Within HSE06+D3(BJ)//r2SCAN+rVV10, Ti_6 cluster on 1L-MoTe₂ (adsorbed without reacting with the surface) (remark: the same calculation in r2SCAN+rVV10 missed its lab check; the program warned about an electronic state; the flat form isn't level) is found to have an energy difference between heaped or upright and flat-lying structures (former minus latter) of -1.31 eV.
Zn_4 on α-cristobalite SiO₂(101) with 4.9 F/nm² (adsorbed without reacting with the surface) was studied in PBEsol (remark: the same calculation in r2SCAN+rVV10 missed its lab check; the flat form may be barely stable, or a saddle; the flat form isn't level), where its energy difference between heaped or upright and flat-lying structures (former minus latter) equals -0.71 eV.
Within rev-vdW-DF2, Sb_6 on clean Ge(100)-p(2×2) with buckled dimers (adsorbed without reacting with the surface) (remark: the same calculation in r2SCAN+rVV10 missed its lab check; may include a change of the surface itself) is found to have an energy difference between heaped or upright and flat-lying structures (former minus latter) of 0.30 eV.
Sb_4 cluster on the clean GaAs(110) surface (adsorbed without reacting with the surface) was studied in HSE06+D3(BJ)//r2SCAN+rVV10 (remark: the same calculation in r2SCAN+rVV10 missed its lab check), where its energy difference between heaped or upright and flat-lying structures (former minus latter) equals 0.80 eV.
Within rev-vdW-DF2, Ta_5 on clean rutile TiO₂(110) (adsorbed without reacting with the surface) (remark: the same calculation in r2SCAN+rVV10 missed its lab check; rests on an intact structure that is metastable against reacting with the surface; depends on the slab's thickness) is found to have an energy difference between heaped or upright and flat-lying structures (former minus latter) of -1.55 eV.
a 3-atom In cluster on β-Si₃N₄(10-10) with 4.5 NH₂ and 4.5 NH per nm² (adsorbed without reacting with the surface) was studied in r2SCAN+rVV10 (remark: this method missed its lab check; may include a change of the surface itself; the flat form isn't level), where its energy difference between heaped or upright and flat-lying structures (former minus latter) equals 0.19 eV.